The (110) face of Cl6 K1 V1 [#216] (film 6.8 angstroms in thickness) was studied in r²SCAN, where its ionization energy equals 7.47 eV.